SrIrZn<sub>2</sub>(11-20) surface [R-3m, no. 166], thickness t = 8.6 Å / HSE03 / calculated band gap 0.0 eV